Computed values

r²SCAN predicts that ilmenite CdSnO3 in R-3 (gap: HSE06, wavelength: 589, thickness: 500) has a calculated Kane energy EP of the lowest direct interband transition of 0.00 eV. r²SCAN gives tetragonal Ca7Ta16TeO48 in I-42m, #121 (gap: HSE06, wavelength: 589, thickness: 500) a calculated Kane energy EP of the lowest direct interband transition of 0.00 eV. r²SCAN gives trigonal Mg7Cd5O12 in P-3m1, #164 (gap: HSE06, wavelength: 589, thickness: 500) a calculated Kane energy EP of the lowest direct interband transition of 0.00 eV. r²SCAN gives orthorhombic Be9Zn3As4Te6 in C222, #21 (gap: HSE06, wavelength: 589, thickness: 500) a calculated Kane energy EP of the lowest direct interband transition of 0.03 eV. r²SCAN predicts that orthorhombic AgHgVO4 in Fdd2, #43 (gap: HSE06, wavelength: 355, thickness: 500) has a calculated Kane energy EP of the lowest direct interband transition of 0.03 eV. r²SCAN predicts that monoclinic CuGa2O2(PO4) in C2/c, #15 (gap: HSE06, wavelength: 589, thickness: 500) has a calculated Kane energy EP of the lowest direct interband transition of 0.00 eV. r²SCAN gives zincblende gallium(III) arsenide (gap: G0W0, wavelength: 589, thickness: 500) a calculated Kane energy EP of the lowest direct interband transition of 18.40 eV.